First-principles data

* SnTe (Pnma), Se substituting for Te, 25% Se: r2SCAN+rVV10 length of lattice vector a 12.03 Å, length of lattice vector b 4.341 Å, length of lattice vector c 4.758 Å, average distance from the dopant site to its 3 nearest neighbors 2.783 Å, relative variation of the volume per atom -3.687 %